First-principles data

Task: estimate the OFR2 result for orthorhombic Rh2Al3 (space group No. 70).
Answer: density of states within about 0.2 eV of the Fermi level 0.265 states/eV per atom